Simulation summary

single N-for-O substitution in an amorphous InGaZnO₄ model obtained by cooling at 3 K ps⁻¹, on a threefold-coordinated O site with In neighbors at 2.06, 2.09 and 2.10 Å in the pristine host / HSE06 (relaxed in HSE06) (remark: a learned potential made the glass; not checked against measurements, and a related check on crystals missed; one site in one model) / charge-state transition level (+1/0) under the CBM: 1.24 eV / charge-state transition level (0/-1) under the CBM: 0.44 eV / charge-state transition level (+1/-1) referenced to the VBM: 1.86 eV / charge-state transition level (+1/0) referenced to the VBM: 1.46 eV / charge-state transition level (0/-1) referenced to the VBM: 2.26 eV